First-principles data

r²SCAN+D3(BJ) gives a sheet of SiBiTe3 (space group P-31m) (1 layer) an electron affinity of 3.76 eV.

HSE06 gives a neutral Cd vacancy (site 2 of 4) in Cd4ZnS3Se2 (space group Cm) (30-atom cell) a computed widest gap near the Fermi level of 2.005 eV and a computed gap between filled and empty levels of 2.005 eV.